Simulation summary

compound; symmetry; functional; result
Mo5GeB2; I4/mcm, no. 140; r²SCAN+rVV10; calculated electronic band gap 0.0 eV
Ag in the Rh matrix at 770 °C; -; PBEsol barriers and modes in the five-frequency model; log₁₀ D_solute (cm²/s) -20.21
DyMgSi; Pnma, no. 62; r²SCAN; "mass density 5.57 g cm⁻³; formation energy with respect to competing phases 70 meV per atom; total DOS at the Fermi energy 0.52 per eV per atom"
(112)-oriented NdPtSi surface; I41md, no. 109; RPBE; nitrogen adsorption energy calculated with the RPBE functional -0.93 eV
CuHgCl3; C2/c; r²SCAN+rVV10; formation energy from the elements -0.7 eV/atom
HfPd2Ag; I4/mmm; r²SCAN; formation energy from the elements -0.6 eV/atom
Cu2BeTe2; P-4m2, no. 115; r²SCAN; formation energy from the elements 0.0 eV/atom
Ru: the Ru(0001) surface with 3 C and 1 O added, structure 7bca09; -; PBEsol; ΔE vs. initial structure -0.28 eV